5-layer stack of BN in Ab Bc Cb Ba Ac stacking, stacking listed bottom to top, anions in uppercase / LDA (remark: not checked against measurements) / cell parameter a (kept at the isolated-layer value): 2.489 angstrom / electrostatic potential jump from the vacuum below to the vacuum above: 448.8 mV / out-of-plane 2D polarisation (positive upwards): 3.974 pC/m
gas-phase reaction Hf(SiMe3)(OMe)3 → Hf(OMe)3 + SiMe3 / CCSD(T)//PBE0-D3(BJ) (remark: not checked against measurements) / bond dissociation energy at 298 K (as an enthalpy): 266.8 kJ mol⁻¹
m-ZrO2(-111) hydroxylated with 4.5 bridging OH nm⁻², reaction Ru(tmm)(CO)3 → Ru(tmm)(CO)2* + CO (Ru(tmm)(CO)3 = tricarbonyl(trimethylenemethane)ruthenium) at a full inhibitor layer of aniline (bound by aniline + OH* → C6H6N* + H2O; 2.3 per nm²), less one molecule per cell,, in-plane cell area 1.33 nm² / HSE06-D3(BJ)//r2SCAN+rVV10 (remark: not checked against measurements) / energy change of reaction from isolated reactants to adsorbed products: 0.07 eV / reaction energy between isolated reactants and isolated products: -0.04 eV
fluorinated wurtzite ZnO(10-10), with 11.9 F per nm², band of the antisymmetric Zn-O stretch of O bonded to four Zn (mixed with the skeletal bend at Zn bonded to two F and two O; skeletal bend at Zn bonded to F and three O; 8 modes per cell), 1.3 nm² per periodic cell / r2SCAN+rVV10 (remark: not checked against measurements) / integrated IR absorption intensity per cell, polarised along the surface normal: 100 km/mol
Al(111) clean surface, reaction MoF6 → MoF5* + F* (dissociative adsorption), in-plane supercell area 1.10 nm² / rev-vdW-DF2//r2SCAN+rVV10 (remark: r2SCAN+rVV10 missed its lab check on barriers; a barrierless path may exist) / E_a (relative to the adsorbed state): 0.27 eV / transition-state energy relative to the separated reactants: -2.69 eV / reverse activation energy: 0.05 eV
amorphous InGaZnO4 of low density (5.53 g/cm³), Zn atom (bonded to 4 O; 3.69 Å from the defect) at an O vacancy holding two H (charge 0; as two H on metals; the missing O was bonded to 4 In; nearest metals In at 2.1 Å, In at 2.3 Å, In at 2.3 Å, In at 2.5 Å and Zn at 3.5 Å) / LAK on r2SCAN geometries (remark: such values missed their lab check; a learned potential made the glass; the structure isn't a minimum in HSE06) / ⁶⁷Zn quadrupolar coupling constant C_Q: -24.6 MHz
gaseous MoCp2Br, name: bromobis(cyclopentadienyl)molybdenum / ωB97M-V//ωB97X-D3(BJ) (remark: spin-contaminated) / contribution of molybdenum 4d atomic orbitals to the molecular orbital that loses an electron on vertical ionization: 70 % / contribution of carbon 2p atomic orbitals to the molecular orbital that loses an electron on vertical ionization: 17 % / contribution of bromine 4p atomic orbitals to the molecular orbital that loses an electron on vertical ionization: 11 % / hole-orbital RMS radius (vertical ionisation): 1.7 angstrom
gas-phase dissociative ionization e⁻ + Co(tBu-dad) → Co⁺ + tBu-dad + 2 e⁻, tBu-dad: 1,4-di-tert-butyl-1,4-diazabutadiene / B2GP-PLYP-D3(BJ)//ωB97X-D3(BJ) (remark: not checked against measurements; a ground state's spin is unsure) / thermodynamic energy threshold E_thr at 0 K: 9.50 eV
H ingress at the Si-terminated (011) face of IrSi, axes b < a < c, the most weakly bound atom of an adsorbed layer of 10.2 H atoms/nm² (8 per cell), with the others left on the surface, from its most stable site on the surface to that up to 2.15 Å deep, no tunneling / r2SCAN+rVV10 + harmonic transition-state theory on rescaled rev-vdW-DF2 geometries and vibrations (remark: not checked against measurements) / base-10 logarithm of the rate constant in s⁻¹ at 200 °C: -3.5 / base-10 logarithm of the rate constant in s⁻¹ at 300 °C: -0.6 / base-10 logarithm of the rate constant in s⁻¹ at 400 °C: 1.4
adsorbed ClF3 on an isolated S-deficient MoS2 monolayer, one out of every 16 upper-face S atoms being absent, adsorbed without dissociation, 0.72/nm² / HSE06-D3//r2SCAN+rVV10 (remark: not checked against measurements; at best metastable, as a reacted form is lower in r2SCAN+rVV10) / E_slab+ads − E_slab − E_ads,free: -0.32 eV
the gas-phase reaction TaF4I → TaF3I + F / a collision-limit estimate on ωB97M-V//PBE0-D3(BJ) (remark: not checked against measurements) / upper bound on log10(k∞/s⁻¹) at 200 °C: -43.7 / upper bound on log10(k∞/s⁻¹) at 300 °C: -32.9 / upper bound on log10(k∞/s⁻¹) at 400 °C: -25.4
amorphous TiO2 with 4.1 OH per nm², tetrakis(dimethylamido)hafnium adsorbed on a full inhibitor layer of ethanol (bound by EtOH + OH* → C2H5O* + H2O; 4.1 per nm²), 1.46 nm² cell / transition-state theory on HSE06-D3(BJ)//r2SCAN+rVV10 (remark: not checked against measurements; one patch of a glass that a learned potential made; with estimated vibrations) / activation energy for molecular desorption from the Arrhenius equation at 250 °C: 1.59 eV / 150 °C rate constant for desorption as the intact molecule, as log10(k/s⁻¹): 4.0 / 250 °C rate constant for desorption as the intact molecule, as log10(k/s⁻¹): 7.6 / 350 °C rate constant for desorption as the intact molecule, as log10(k/s⁻¹): 10.1
decomposition of adsorbed CH2NC to adsorbed CH2 and adsorbed CN on the Cu(111) surface / RPBE//rev-vdW-DF2 / E_TS − E_IS, with the adsorbed reactant as initial state: 1.47 eV
Ca-substituted polar orthorhombic ZrO2 with Ca on 3.12% of cation sites and 1.56% of the O sites vacant to compensate it, coherent with the (001) plane of the polar phase at +1% biaxial strain, in its own most stable orientation, one SQS supercell (Zr31CaO63) / r2SCAN (remark: not checked against measurements) / total energy relative to the ferroelectric orthorhombic (Pca2_1) film: -5.3 meV per formula unit
β-Si3N4(0001) (clean surface), etch step CHF3(g) → CHF (on 1 N) + 2 F (each on 1 Si), with the surface's Si-N parted (CHF3 breaking its C-F bond), A_cell = 1.50 nm² / r2SCAN+rVV10 (remark: not checked against measurements; the surface is metastable, as it has a lower form) / E(product) − E(separated reactants): -5.60 eV
wurtzite CoO(0001) with 5.7 bridging OH per nm² (a model of cobalt's native oxide) versus amorphous SiO2 with 4.1 OH per nm², initial uptake of tetrakis(dimethylamido)molybdenum with no inhibitor, precursor at 10 Pa / transition-state theory on optB88-vdW//r2SCAN+rVV10 (no better than guessing on published processes) (remark: r2SCAN+rVV10 missed its lab check on sticking probabilities; first steps on ideal surfaces, not a film's selectivity; one patch of a glass that a learned potential made; the slab has a lower form; this approach missed its lab check on selectivity; this method nearly closes the oxide's gap; uptake on SiO2 may be too high) / decimal log of the ratio of uptake rates on oxidized Co and on SiO2 at 150 °C: 0.0 / decimal log of the ratio of uptake rates on oxidized Co and on SiO2 at 250 °C: 0.0 / decimal log of the ratio of uptake rates on oxidized Co and on SiO2 at 350 °C: 0.0
HF-assisted hydrolysis of the Si-Cl bond of Si(SiH3)3-Cl (cluster model of halogen-etched Si) in water, extra explicit waters: 3, etchant: 1 M, mechanism: associative / ωB97M-V/SMD//B3LYP-D4 (remark: this method missed its lab check) / ΔE_elec of the reactant complex vs. separated reactants: -31.7 kJ mol⁻¹ / E_el(adduct intermediate) − E_el(separated reactants): -32.1 kJ mol⁻¹ / E_elec(TS2, Si–Cl breaking and H transfer) − E_elec(separated reactants): -24.4 kJ mol⁻¹ / electronic energy change from the isolated reactants to the product complex: -41.9 kJ mol⁻¹
[Ca(HO2)(OH)(H2O)5] in aqueous solution, distorted pentagonal bipyramidal, singlet, ligand bound by 1 OH, protonated at coordinated O; ligand, in any protonation state: peroxide / ωB97M-V/SMD//B3LYP-D4 with no outer waters / energy of the highest occupied molecular orbital: -9.096 eV / LUMO energy (may be a diffuse state): 0.528 eV / continuum solvation energy: -228.8 kJ mol⁻¹ / dipole moment: 11.32 D
O interstitial at the Σ3 (112)[1-10] symmetric tilt grain boundary of CsCl-type RuAl, solute concentration per unit boundary area: 2.29 nm⁻² / PBEsol + Landauer transport (remark: the same calculation in r2SCAN missed its lab check on pure metals' clean boundaries) / increase in resistance-area product over the clean boundary: 0.254 fΩ m² / ASR (area-specific resistance): 0.876 fΩ m² / mean electron reflection probability: 54.5 % / G/A (Landauer): 0.6222 ×10¹⁵ S/m²
copper(I) oxide (Pn-3m, #224), Cl-on-O substitution paired with a H interstitial defect, lowest-energy structure taken separately for each charge / HSEsol (remark: the supercell may bias an open shell's anisotropy; not checked against measurements) / lowest (most negative or least positive) strain derivative of the formation energy among defect orientations, (001) biaxial tension, charge state +1, Fermi level at the valence band maximum: -31 meV/% / (dE_f/dε_∥)_max over orientations, (001) biaxial strain, tension positive, q = +1, E_F = E_VBM: 7 meV/% / strain sensitivity of the defect formation energy under [110] uniaxial tensile stress, signed minimum over orientations (q = +1, Fermi level at VBM): -36 meV/% / formation energy change per unit tensile strain under [110] uniaxial stress, highest value over orientations, q = +1, E_F at the valence band maximum: 19 meV/%
step in which adsorbed CCHCH(O)CH2CC and adsorbed O react to give adsorbed CCCH2CH(O)CC and adsorbed OH on W(110) / harmonic transition-state theory on r2SCAN+rVV10//rev-vdW-DF2 (remark: the same calculation in rev-vdW-DF2 missed its lab check on barriers) / 200 °C forward rate constant per site at unit coverages, log10(k/s⁻¹): -7.0 / 300 °C forward rate constant per site at unit coverages, log10(k/s⁻¹): -3.4 / 400 °C forward rate constant per site at unit coverages, log10(k/s⁻¹): -0.9 / log₁₀(k_−1/s⁻¹), reverse step, per site with θ = 1 for each reacting adsorbate, T = 300 °C: 5.4
slab model of the monoclinic HfO2 (010) surface (P21/c, free-standing, 6 cation layers), 1 O adsorbed as peroxide per 26 Å² cell on each surface / one-shot HSE06 on r2SCAN+rVV10 orbitals and geometries (remark: this method missed its lab check; the k-mesh can miss a band edge) / ionisation energy I from bulk E_v (mean of top and bottom faces): 8.90 eV
Ca-substituted InGaZnO4 (R3m, 11.1% of the Zn sublattice, 1.4×10²¹ cm⁻³), Ga and Zn on separate crystal planes, periodically arranged neutral dopants, cell fixed to the undoped r2SCAN one, spin-orbit interaction omitted / LAK on r2SCAN geometries (remark: not checked against measurements) / electron–dopant scattering potential (rms matrix element × cell volume) for states 0.73 Å⁻¹ apart and 1.51 eV from the band edge: 21 eV Å³
the reaction CH3CH2O* → CH3CHO* + H* on Ir(111) / rev-vdW-DF2 / TS C···H distance (bond cleavage): 1.52 angstrom / magnitude of the TS imaginary frequency with the slab atoms held fixed: 547 cm^-1 / net atomic Bader charges summed over the adsorbate in the transition state: -0.19 e / ZPE correction to E_a,fwd: -0.17 eV
neutral loss of NH2 on electron ionization of gaseous CoCl(NH2) (products: CoCl⁺ + NH2 + 2 e⁻) / B2GP-PLYP-D3(BJ)//ωB97X-D3(BJ) (remark: not checked against measurements; an electronic state is unsure) / thermodynamic energy threshold E_thr at 0 K: 12.01 eV
cubic SiC (3C, F-43m) with 3.12% of the silicon atoms replaced by arsenic (1.5×10²¹ cm⁻³), neutral dopants arranged periodically, fixed undoped r2SCAN cell, without spin-orbit interaction / HSE06 on r2SCAN geometries (remark: this method missed its lab check) / E_F − E_V: 2.838 eV / electron conductivity effective mass: 0.362 m₀ / unscreened free-carrier plasma energy: 2.40 eV
C in hcp Ru at the symmetric tilt grain boundary with boundary plane (11-22) and rotation axis [1-100], 0.95 nm² per solute atom / RPBE (remark: only its sign in r2SCAN was checked against measurements) / solute-induced change in the work of separation per solute atom in the Rice-Wang model, lowest-energy site on either fracture surface (negative = embrittling): -0.79 eV
3-layer stack of α-In2Se3 (fourfold side down) in AbBcA CbBaC AbBcA stacking, stacking listed bottom to top, anions in uppercase / r2SCAN+rVV10 (remark: not checked against measurements; rough, as the gap is nearly or fully closed; a negative gap means that bands overlap) / computed energy gap: -0.07 eV
amorphous 2:1:2 indium-gallium-zinc oxide, O atom (bonded to 1 In, 1 Ga and 2 Zn at 1.84 to 2.27 Å), pristine, quenched model 1 / HSE06 on r2SCAN geometries (remark: such values missed their lab check; a learned potential made the glass) / ¹⁷O quadrupolar coupling constant C_Q: -4.11 MHz
the gas-phase ligand exchange MoOCl3 + BH3 → MoH(O)Cl2 + BH2Cl / PW6B95-D3(BJ)//ωB97X-D3(BJ) (remark: not checked against measurements) / transition-state enthalpy at 298 K (relative to the separated reactants, doublet path, step 2 of 2): -73.7 kJ/mol
silicon, Zn at a substitutional site paired with a Na interstitial defect, lowest-energy structure taken separately for each charge / DD-r2SCAN / relaxation volume in charge state -1 with the Fermi level at the valence band maximum: 15.5 Å3 / relaxation volume at charge -1, Fermi level at the bottom of the conduction band: 18.2 Å3 / slope of defect formation energy vs. (001) biaxial tensile strain, charge state -1, Fermi level at VBM: -121 meV/% / strain sensitivity of the defect formation energy under [110] uniaxial tensile stress, signed minimum over orientations (q = -1, Fermi level at VBM): -59 meV/% / formation energy change per unit tensile strain under [110] uniaxial stress, highest value over orientations, q = -1, E_F at the valence band maximum: -55 meV/%
Cl substituting for Ru at the coincidence interface of RuAl(110) with Ti-terminated TiN(111), one solute atom per 1.64 nm², matched at 13:21 surface cells, rotated by 11.3°, TiN strained by 1.7% and -1.2% / PBEsol (remark: not checked against measurements; an idealized interface, with no sites tried inside the TiN) / solute segregation energy to the energetically preferred site from a substitutional site in bulk RuAl (negative if bound): -1.47 eV